First-principles data

Calculations on MgGeN2 (I-42d) with DFT (LDA) yield a formation energy from the elements of -0.84 eV/atom.
With OFR2, we obtain for Ti2TaAl3 (Cmmm) a V/N of 16.0 Å³ per atom.